| formula | case | method | remark | barrier height from the adsorbed reactant to the transition state [eV] | reverse Ea relative to isolated adsorbed products [eV] |
|---|---|---|---|---|---|
| conversion of adsorbed N2H4 to 2 NH2 adsorbates on acac/Ru(0001) at a surface ligand density of 2.5 nm⁻² | 1.59 nm² cell, acac: acetylacetonate | rev-vdW-DF2 | this method missed its lab check on clean surfaces' barriers | 0.69 | 1.73 |